Formula; System; Method; Remark; Thermochemical threshold energy at 0 K [eV]
gas-phase ion-pair dissociation e⁻ + RuOCl2 → RuCl2⁺ + O⁻ + e⁻; -; PBE0-D3(BJ)//ωB97X-D3(BJ); "not checked against measurements; a ground state's spin is unsure"; 12.33
gas-phase dissociative electron attachment e⁻ + Si(GeH3)(OMe)3 → Si(OMe)3⁻ + GeH3; -; ωB97M-V//ωB97X-D3(BJ); not checked against measurements; 1.80
the gas-phase ion-pair formation e⁻ + As(SiMe3)Cl2 → AsCl2⁻ + SiMe3⁺ + e⁻; -; B2GP-PLYP-D3(BJ)//ωB97X-D3(BJ); "not checked against measurements; a ground state's spin is unsure"; 7.23
gas-phase ion-pair formation e⁻ + GeMe3(OMe) → GeMe2(OMe)⁺ + CH3⁻ + e⁻; -; B2GP-PLYP-D3(BJ)//ωB97X-D3(BJ); not checked against measurements; 9.68
process e⁻ + C2F5CH=CH2 → CF3CF2CHCH⁻ + H (DEA, gas phase); parent molecule: 3,3,4,4,4-pentafluoro-1-butene; r2SCAN-D4//ωB97X-D3(BJ); not checked against measurements; 3.00
gas-phase ion-pair formation e⁻ + Ru(dmbd) → Ru⁻ + dmbd⁺ + e⁻; dmbd: 2,3-dimethylbutadiene; PBE0-D3(BJ)//ωB97X-D3(BJ); "not checked against measurements; an atom's spin-orbit lowering may be too small"; 9.82
dissociative ionization of gaseous AgH by electron impact to give Ag + H⁺ + 2 e⁻; -; r2SCAN-D4//ωB97X-D3(BJ); not checked against measurements; 15.94
gas-phase dissociative electron attachment e⁻ + Mo(EtCp)2H2 → Mo(EtCp)2H⁻ + H; -; PBE0-D3(BJ)//ωB97X-D3(BJ); not checked against measurements; 2.09